## TiV2C2 [R-3m]
r²SCAN results
interband ε2 (3 eV): 16
interband ε2 (5 eV): 9.8

## L12 CrPt3
r²SCAN results
interband ε2 (0.5 eV): 90
interband ε2 (0.75 eV): 106
interband ε2 (1 eV): 80
interband ε2 (1.25 eV): 54
interband ε2 (1.5 eV): 38
interband ε2 (2 eV): 25

## Hf3AlB8 [P6/mmm]
r²SCAN results
interband ε2 (3 eV): 14
interband ε2 (5 eV): 9.7

## niobium nickel sulfide NbNi2S3 [P2_1/m]
r2SCAN+rVV10 results
interband ε2 (3 eV): 11
interband ε2 (5 eV): 4.0

## hafnium nickel germanide HfNi9Ge2 [P4/mmm]
r²SCAN results
interband ε2 (0.5 eV): 37
interband ε2 (0.75 eV): 48
interband ε2 (1 eV): 59
interband ε2 (1.25 eV): 50
interband ε2 (1.5 eV): 53
interband ε2 (2 eV): 25

## actinium gold silicide AcAu3Si [I4mm]
r²SCAN results
interband ε2 (3 eV): 5.4
interband ε2 (5 eV): 7.9

## HoPdGa [Pnma]
r²SCAN results
interband ε2 (0.5 eV): 75
interband ε2 (0.75 eV): 61
interband ε2 (1 eV): 37
interband ε2 (1.25 eV): 28
interband ε2 (1.5 eV): 20
interband ε2 (2 eV): 13

## Ti-V compound Ti3V [Fm-3m]
r²SCAN results
interband ε2 (3 eV): 18
interband ε2 (5 eV): 6.6

## Au-Tl compound AuTl2 [I4/mcm]
r²SCAN results
interband ε2 (3 eV): 9.5
interband ε2 (5 eV): 4.0

## CaLaAuGa [F-43m]
r²SCAN results
interband ε2 (0.5 eV): 40
interband ε2 (0.75 eV): 29
interband ε2 (1 eV): 24
interband ε2 (1.25 eV): 18
interband ε2 (1.5 eV): 18
interband ε2 (2 eV): 21

## Mg-Au-In compound Mg3Au2In [P4/mmm]
r²SCAN results
interband ε2 (0.5 eV): 71
interband ε2 (0.75 eV): 67
interband ε2 (1 eV): 54
interband ε2 (1.25 eV): 35
interband ε2 (1.5 eV): 21
interband ε2 (2 eV): 7.8

## Au-Ga-Bi compound Au2GaBi [R-3m]
r²SCAN results
interband ε2 (3 eV): 12
interband ε2 (5 eV): 4.0